Simulation summary

| Crystal | Space group | Functional | Remark | Result |
|---|---|---|---|---|
| Mg4Cd2TeSe5 | P1 | r²SCAN | without LO-TO splitting | top zone-centre optical mode 295 cm-1 |
| ZrPdSn | F-43m | HSE12s | - | calculated Eg^dir 1.349 eV |